DFT results

## (100)-oriented tetragonal YMn2GeSi surface (I4mm), d_slab = 5.8 Å
MACE-MPA-0 (machine-learned potential) results
surface formation energy: 1.68 J/m2

## (11-20)-oriented trigonal U2SbN2 surface (P-3m1), d_slab = 3.8 Å
LDA results
remark: doubtful: it includes the strain energy of another functional's geometry
surface formation energy: 1.49 J/m2